amorphous InGaZnO4 with a low mass density of 4.75 g cm⁻³, O atom (bonded to 2 In and 1 Ga; to 2 In and 1 Zn without the defect; 2.35 Å from the defect) at an O vacancy with one H 4.3 Å away (charge +1; as H on metal; the missing O was bonded to 2 In and 1 Ga; the metals nearest to the vacant site are Ga at 1.9 Å, In at 2.4 Å, In at 2.9 Å, Zn at 3.3 Å and Zn at 4.0 Å) by DFT-r2SCAN (remark: not checked against measurements; a learned potential made the glass; without the cell's charged background, about 0.2 eV higher per unit of positive charge; with the core hole its sign may differ) → initial-state O 1s core-level binding energy shift relative to the O average in the defect-free film 0.24 eV, defect-induced initial-state shift in the O 1s binding energy of the same atom 0.21 eV
Ga-Zn-O in the amorphous phase (Ga:Zn at. ratio 5:1), O atom (bonded to 3 Ga; 3.28 Å from the defect) at interstitial H (charge -1; as a hydroxyl; nearest metals Zn at 2.3 Å, Ga at 2.3 Å, Ga at 2.4 Å, Ga at 2.7 Å and Ga at 3.0 Å) by DFT-r2SCAN (remark: not checked against measurements; a learned potential made the glass; metals trap two of the electrons; includes a lasting rearrangement of the glass; without the cell's charged background, about 0.2 eV higher per unit of positive charge; with the core hole its sign may differ) → initial-state O 1s core-level binding energy shift relative to the O average in the defect-free film 0.26 eV, defect-induced initial-state shift in the O 1s binding energy of the same atom -0.31 eV
amorphous mixed oxide of indium, gallium and zinc in the atomic proportions 3:2:1, O atom (bonded to 2 In and 1 Ga; 2.77 Å from the defect) (the lower in shift of 2 such) at an O vacancy (charge +2; the missing O was bonded to 2 In and 1 Ga; nearest metals Ga at 2.1 Å, In at 2.4 Å, In at 2.4 Å, In at 3.5 Å and Ga at 3.7 Å) by DFT-r2SCAN (remark: not checked against measurements; a learned potential made the glass; without the cell's charged background, about 0.2 eV higher per unit of positive charge; with the core hole its sign may differ) → initial-state O 1s core-level binding energy shift relative to the O average in the defect-free film -0.18 eV, defect-induced initial-state shift in the O 1s binding energy of the same atom 0.62 eV
amorphous In-Ga oxide (In:Ga = 1:2), O vacancy holding one H (charge -1; with two electrons trapped on metals) by DFT-r2SCAN (remark: not checked against measurements; a learned potential made the glass; without the cell's charged background, about 0.2 eV higher per unit of positive charge; with the core hole its sign may differ; some sites may ionize in a larger cell; some sites aren't minima in HSE06; some sites include a lasting rearrangement of the glass; most sites are probably less stable than at charge +1) → site-averaged initial-state chemical shift of the O 1s binding energy (mean for neighbouring O atoms up to 4 Å from the defect, relative to their own defect-free values, 25 defect sites) -0.06 eV, initial-state ΔEB(O 1s) (mean for the defect's O neighbors within 4 Å, referenced to the same atoms in the defect-free cell, lowest of 25 sites) -0.22 eV, maximum over 25 defect sites of the mean initial-state O 1s core-level binding-energy shift of O atoms within 4 Å of the defect, relative to the same atoms without the defect 0.19 eV
In-Zn-O in the amorphous phase (In:Zn at. ratio 5:1), O atom (bonded to 3 In and 1 Zn; 3.26 Å from the defect) at an O vacancy (charge +2; the missing O was bonded to 4 In; nearest metals In at 2.3 Å, In at 2.7 Å, In at 2.7 Å, In at 2.9 Å and In at 3.5 Å) by DFT-r2SCAN (remark: not checked against measurements; a learned potential made the glass; includes a lasting rearrangement of the glass; without the cell's charged background, about 0.2 eV higher per unit of positive charge; with the core hole its sign may differ) → initial-state O 1s core-level binding energy shift relative to the O average in the defect-free film -0.03 eV, defect-induced initial-state shift in the O 1s binding energy of the same atom 0.07 eV
amorphous mixed oxide of indium, gallium and zinc in the atomic proportions 1:4:1, O atom (bonded to 2 Ga and 1 Zn; 3.34 Å from the defect) at an O vacancy (charge 0; the missing O was bonded to 1 In, 1 Ga and 2 Zn; nearest metals Zn at 1.7 Å, In at 1.7 Å, Zn at 1.8 Å, Ga at 2.4 Å and Ga at 3.6 Å) by DFT-r2SCAN (remark: not checked against measurements; a learned potential made the glass; with the core hole its sign may differ) → initial-state O 1s core-level binding energy shift relative to the O average in the defect-free film 0.01 eV, defect-induced initial-state shift in the O 1s binding energy of the same atom -0.09 eV
In-Zn-O in the amorphous phase (In:Zn at. ratio 1:5), O atom (bonded to 4 Zn; 3.10 Å from the defect) at an O vacancy holding two H (charge +2; as one H on metal and a hydroxyl; the missing O was bonded to 4 Zn; nearest metals Zn at 1.7 Å, Zn at 2.0 Å, Zn at 2.2 Å, Zn at 2.6 Å and In at 3.1 Å) by DFT-r2SCAN (remark: not checked against measurements; a learned potential made the glass; includes a lasting rearrangement of the glass; without the cell's charged background, about 0.2 eV higher per unit of positive charge; with the core hole its sign may differ) → initial-state O 1s core-level binding energy shift relative to the O average in the defect-free film -0.02 eV, defect-induced initial-state shift in the O 1s binding energy of the same atom 0.10 eV
amorphous mixed oxide of indium, gallium and zinc in the atomic proportions 5:1:3, O atom (bonded to 3 In and 1 Zn; 3.85 Å from the defect) at interstitial H (charge +1; as a hydroxyl; nearest metals Zn at 2.4 Å, Zn at 2.5 Å, Zn at 2.5 Å, In at 2.6 Å and In at 2.7 Å) by DFT-r2SCAN (remark: not checked against measurements; a learned potential made the glass; the structure isn't a minimum in HSE06; includes a lasting rearrangement of the glass; without the cell's charged background, about 0.2 eV higher per unit of positive charge; with the core hole its sign may differ) → initial-state O 1s core-level binding energy shift relative to the O average in the defect-free film 0.29 eV, defect-induced initial-state shift in the O 1s binding energy of the same atom -0.01 eV
amorphous mixed oxide of indium, gallium and zinc in the atomic proportions 1:3:2, O atom (bonded to 2 Ga and 1 Zn; 3.99 Å from the defect) at interstitial H (charge -1; as H on metal; nearest metals Zn at 1.6 Å, Ga at 1.9 Å, Ga at 2.7 Å, Zn at 2.7 Å and Zn at 3.6 Å) by DFT-r2SCAN (remark: not checked against measurements; a learned potential made the glass; usually not the lowest form at this charge; without the cell's charged background, about 0.2 eV higher per unit of positive charge; with the core hole its sign may differ) → initial-state O 1s core-level binding energy shift relative to the O average in the defect-free film 0.21 eV, defect-induced initial-state shift in the O 1s binding energy of the same atom -0.09 eV
amorphous mixed oxide of indium, gallium and zinc in the atomic proportions 2:1:3, O atom (bonded to 2 In and 1 Ga; 3.54 Å from the defect) at an O vacancy (charge 0; the missing O was bonded to 3 In and 1 Zn; nearest metals In at 1.7 Å, Zn at 1.9 Å, In at 2.5 Å, In at 2.6 Å and In at 3.2 Å) by DFT-r2SCAN (remark: not checked against measurements; a learned potential made the glass; includes a lasting rearrangement of the glass; with the core hole its sign may differ) → initial-state O 1s core-level binding energy shift relative to the O average in the defect-free film 0.32 eV, defect-induced initial-state shift in the O 1s binding energy of the same atom 0.25 eV
In-Ga-O in the amorphous phase (In:Ga at. ratio 1:5), O atom (bonded to 1 In and 2 Ga; 2.34 Å from the defect) at an O vacancy holding two H (charge +2; as one H on metal and a hydroxyl; the missing O was bonded to 1 In and 2 Ga; nearest metals Ga at 1.8 Å, Ga at 1.9 Å, In at 2.3 Å, Ga at 3.1 Å and Ga at 3.3 Å) by DFT-r2SCAN (remark: not checked against measurements; a learned potential made the glass; without the cell's charged background, about 0.2 eV higher per unit of positive charge; with the core hole its sign may differ) → initial-state O 1s core-level binding energy shift relative to the O average in the defect-free film 0.41 eV, defect-induced initial-state shift in the O 1s binding energy of the same atom 0.42 eV
In-Ga-O in the amorphous phase (In:Ga at. ratio 1:1), O atom (bonded to 2 In and 1 Ga; 2.74 Å from the defect) at an O vacancy holding one H (charge -1; as H on metal; the missing O was bonded to 4 In; nearest metals In at 2.0 Å, In at 2.1 Å, In at 2.3 Å, In at 2.4 Å and In at 3.8 Å) by DFT-r2SCAN (remark: not checked against measurements; a learned potential made the glass; it may ionize in a larger cell; metals trap two of the electrons, and in HSE06 such forms are almost never as stable as charge +1; without the cell's charged background, about 0.2 eV higher per unit of positive charge; with the core hole its sign may differ) → initial-state O 1s core-level binding energy shift relative to the O average in the defect-free film -0.48 eV, defect-induced initial-state shift in the O 1s binding energy of the same atom -0.07 eV
amorphous mixed oxide of indium, gallium and zinc in the atomic proportions 1:1:2, O atom (bonded to 1 Ga and 2 Zn; 3.82 Å from the defect) at an O vacancy (charge +2; the missing O was bonded to 4 Zn; nearest metals Zn at 2.2 Å, Zn at 2.5 Å, Zn at 2.6 Å, Ga at 3.3 Å and Ga at 3.6 Å) by DFT-r2SCAN (remark: not checked against measurements; a learned potential made the glass; without the cell's charged background, about 0.2 eV higher per unit of positive charge; with the core hole its sign may differ) → initial-state O 1s core-level binding energy shift relative to the O average in the defect-free film -0.68 eV, defect-induced initial-state shift in the O 1s binding energy of the same atom 0.04 eV
amorphous mixed oxide of indium, gallium and zinc in the atomic proportions 5:1:6, O atom (bonded to 1 In, 1 Ga and 2 Zn; 2.90 Å from the defect) at interstitial H (charge -1; as H on metal; nearest metals In at 1.8 Å, Ga at 2.2 Å, Zn at 2.6 Å, Zn at 2.7 Å and Ga at 2.9 Å) by DFT-r2SCAN (remark: not checked against measurements; a learned potential made the glass; usually not the lowest form at this charge; without the cell's charged background, about 0.2 eV higher per unit of positive charge; with the core hole its sign may differ) → initial-state O 1s core-level binding energy shift relative to the O average in the defect-free film -0.02 eV, defect-induced initial-state shift in the O 1s binding energy of the same atom -0.21 eV
amorphous mixed oxide of indium, gallium and zinc in the atomic proportions 2:3:1, O atom (bonded to 2 In and 1 Ga; 3.68 Å from the defect) at interstitial H (charge -1; as a hydroxyl; nearest metals In at 2.6 Å, Ga at 2.6 Å, In at 2.7 Å, Ga at 2.8 Å and In at 2.8 Å) by DFT-r2SCAN (remark: not checked against measurements; a learned potential made the glass; metals trap two of the electrons, and in HSE06 such forms are almost never as stable as charge +1; includes a lasting rearrangement of the glass; without the cell's charged background, about 0.2 eV higher per unit of positive charge; with the core hole its sign may differ) → initial-state O 1s core-level binding energy shift relative to the O average in the defect-free film -0.49 eV, defect-induced initial-state shift in the O 1s binding energy of the same atom -0.40 eV
a-Ga2O3, O atom (bonded to 3 Ga; 2.86 Å from the defect) at interstitial H (charge -1; as H on metal; nearest metals Ga at 1.6 Å, Ga at 1.9 Å, Ga at 2.9 Å, Ga at 3.0 Å and Ga at 3.4 Å) by DFT-r2SCAN (remark: not checked against measurements; a learned potential made the glass; usually not the lowest form at this charge; includes a lasting rearrangement of the glass; without the cell's charged background, about 0.2 eV higher per unit of positive charge; with the core hole its sign may differ) → initial-state O 1s core-level binding energy shift relative to the O average in the defect-free film -0.43 eV, defect-induced initial-state shift in the O 1s binding energy of the same atom 0.19 eV
Ga-Zn-O in the amorphous phase (Ga:Zn at. ratio 1:2), O atom (bonded to 3 Ga; 3.10 Å from the defect) at interstitial H (charge +1; as a hydroxyl; nearest metals Zn at 2.3 Å, Zn at 2.5 Å, Ga at 2.6 Å, Zn at 2.8 Å and Ga at 2.9 Å) by DFT-r2SCAN (remark: not checked against measurements; a learned potential made the glass; includes a lasting rearrangement of the glass; without the cell's charged background, about 0.2 eV higher per unit of positive charge; with the core hole its sign may differ) → initial-state O 1s core-level binding energy shift relative to the O average in the defect-free film -0.51 eV, defect-induced initial-state shift in the O 1s binding energy of the same atom 0.06 eV
amorphous mixed oxide of indium, gallium and zinc in the atomic proportions 10:1:1, O atom (bonded to 2 In, 1 Ga and 1 Zn; to 3 In and 1 Ga without the defect; 2.18 Å from the defect) at an O vacancy (charge 0; the missing O was bonded to 2 Ga and 1 Zn; nearest metals Ga at 1.5 Å, Ga at 1.7 Å, Zn at 2.1 Å, Ga at 3.2 Å and In at 3.5 Å) by DFT-r2SCAN (remark: not checked against measurements; a learned potential made the glass; it may ionize in a larger cell; with the core hole its sign may differ) → initial-state O 1s core-level binding energy shift relative to the O average in the defect-free film 0.40 eV, defect-induced initial-state shift in the O 1s binding energy of the same atom 0.18 eV
amorphous In-Zn oxide (In:Zn = 2:1), O atom (bonded to 3 In and 1 Zn; 3.82 Å from the defect) at an O vacancy (charge +2; the missing O was bonded to 3 In and 1 Zn; nearest metals In at 2.3 Å, In at 2.5 Å, In at 2.6 Å, In at 2.8 Å and Zn at 2.9 Å) by DFT-r2SCAN (remark: not checked against measurements; a learned potential made the glass; includes a lasting rearrangement of the glass; without the cell's charged background, about 0.2 eV higher per unit of positive charge; with the core hole its sign may differ) → initial-state O 1s core-level binding energy shift relative to the O average in the defect-free film -0.25 eV, defect-induced initial-state shift in the O 1s binding energy of the same atom 0.01 eV
Ga-Zn-O in the amorphous phase (Ga:Zn at. ratio 1:5), O atom (bonded to 4 Zn; 1.68 Å from the defect) at interstitial H (charge +1; as a hydroxyl; nearest metals Zn at 2.3 Å, Zn at 2.4 Å, Zn at 2.4 Å, Ga at 2.6 Å and Zn at 3.1 Å) by DFT-r2SCAN (remark: not checked against measurements; a learned potential made the glass; includes a lasting rearrangement of the glass; without the cell's charged background, about 0.2 eV higher per unit of positive charge; with the core hole its sign may differ) → initial-state O 1s core-level binding energy shift relative to the O average in the defect-free film 0.10 eV, defect-induced initial-state shift in the O 1s binding energy of the same atom 0.64 eV
Ga-Zn-O in the amorphous phase (Ga:Zn at. ratio 2:1), O atom (bonded to 2 Ga and 1 Zn; 3.51 Å from the defect) at an O vacancy (charge +2; the missing O was bonded to 3 Ga; nearest metals Ga at 2.5 Å, Ga at 3.3 Å, Zn at 3.3 Å, Zn at 3.4 Å and Ga at 3.5 Å) by DFT-r2SCAN (remark: not checked against measurements; a learned potential made the glass; includes a lasting rearrangement of the glass; without the cell's charged background, about 0.2 eV higher per unit of positive charge; with the core hole its sign may differ) → initial-state O 1s core-level binding energy shift relative to the O average in the defect-free film 0.39 eV, defect-induced initial-state shift in the O 1s binding energy of the same atom 0.14 eV
amorphous mixed oxide of indium, gallium and zinc in the atomic proportions 1:1:4, O atom (bonded to 1 In and 2 Zn; 3.81 Å from the defect) at interstitial H (charge -1; as H on metal; nearest metals Zn at 1.7 Å, In at 2.0 Å, Zn at 2.8 Å, In at 3.3 Å and Zn at 3.4 Å) by DFT-r2SCAN (remark: not checked against measurements; a learned potential made the glass; usually not the lowest form at this charge; without the cell's charged background, about 0.2 eV higher per unit of positive charge; with the core hole its sign may differ) → initial-state O 1s core-level binding energy shift relative to the O average in the defect-free film -0.14 eV, defect-induced initial-state shift in the O 1s binding energy of the same atom -0.01 eV
amorphous mixed oxide of indium, gallium and zinc in the atomic proportions 3:1:1, O atom (bonded to 2 In, 1 Ga and 1 Zn; 3.55 Å from the defect) at interstitial H (charge -1; as a hydroxyl; nearest metals In at 2.6 Å, Zn at 2.8 Å, In at 2.8 Å, In at 2.9 Å and In at 3.0 Å) by DFT-r2SCAN (remark: not checked against measurements; a learned potential made the glass; it may ionize in a larger cell; metals trap two of the electrons, and in HSE06 such forms are almost never as stable as charge +1; includes a lasting rearrangement of the glass; without the cell's charged background, about 0.2 eV higher per unit of positive charge; with the core hole its sign may differ) → initial-state O 1s core-level binding energy shift relative to the O average in the defect-free film 0.41 eV, defect-induced initial-state shift in the O 1s binding energy of the same atom -0.16 eV
amorphous In-Ga-Zn oxide (In:Ga:Zn = 4:1:1), O atom (bonded to 2 In, 1 Ga and 1 Zn; 2.48 Å from the defect) at interstitial H (charge -1; as H on metal; nearest metals In at 1.8 Å, Zn at 2.0 Å, In at 2.6 Å, Ga at 3.0 Å and Ga at 3.2 Å) by DFT-r2SCAN (remark: not checked against measurements; a learned potential made the glass; usually not the lowest form at this charge; without the cell's charged background, about 0.2 eV higher per unit of positive charge; with the core hole its sign may differ) → initial-state O 1s core-level binding energy shift relative to the O average in the defect-free film 0.24 eV, defect-induced initial-state shift in the O 1s binding energy of the same atom 0.25 eV
amorphous In-Zn oxide (In:Zn = 1:2), O atom (bonded to 2 In and 2 Zn; 3.72 Å from the defect) at interstitial H (charge +1; as a hydroxyl; nearest metals Zn at 2.3 Å, Zn at 2.5 Å, In at 2.7 Å, In at 2.7 Å and In at 2.7 Å) by DFT-r2SCAN (remark: not checked against measurements; a learned potential made the glass; without the cell's charged background, about 0.2 eV higher per unit of positive charge; with the core hole its sign may differ) → initial-state O 1s core-level binding energy shift relative to the O average in the defect-free film -0.31 eV, defect-induced initial-state shift in the O 1s binding energy of the same atom 0.21 eV